Computed values

[DD-PBE0 on HSE06 geometries] rutile GeO₂, (V_Ge + Si_Ge) complex, charge -3, spin 1/2, about C1 symmetry, nucleus: Ge with 6 O at 1.77 to 1.95 Å, 3.55 Å from the atom with the most spin (remark: the isotropic part lacks core polarization): isotropic ⁷³Ge hyperfine coupling a = 0.61 MHz, axial ⁷³Ge hyperfine coupling b (A∥ = a + 2b) = -0.06 MHz
[harmonic transition-state theory on rev-vdW-DF2] step HCOOH* → COOH* + H* on p-cymene-precovered Ru(0001) (0.6 p-cymene/nm²), 1.59 nm² cell, cymene: p-cymene (remark: this method missed its lab check on clean surfaces' barriers; any barrier to entering the layer is left out): log10 of the reaction probability per collision from the gas (300 °C, if the layer doesn't block it) = 0.0
[DD-r²SCAN + one-dimensional multiphonon theory with HSE06 coupling] anatase TiO2 in I41/amd, Ni on Ti's site, net spin 0 μB at charge 0 and 1 μB at charge -1 (remark: the same atoms are lower as another defect; the host also self-traps holes; other routes probably dominate; such values missed their lab check badly, and real capture can be far faster): direct multiphonon capture cross-section at 300 K (hole capture at charge -1) = 1.2e-17 cm²
[r²SCAN] Ag diffusion along the Cu(111)/Al-terminated α-Al₂O₃(0001) coincidence interface, matched at 13:4 surface cells, rotated by 13.9°, Al2O3 strained by -4.2% and -4.2% (remark: this method missed its lab check; an idealized interface; metastable, as the host can rebuild around the defect; the cell's two interfaces act on each other across the thin layer): energy of the Ag interstitial or interstitialcy above the most stable state of Ag there = 0.82 eV